* MgNi2In in P4/mmm: vdW-DF-cx density of states within about 0.2 eV of the Fermi level 0.598 states/eV per atom, mean Fermi velocity 4.878 10⁵ m/s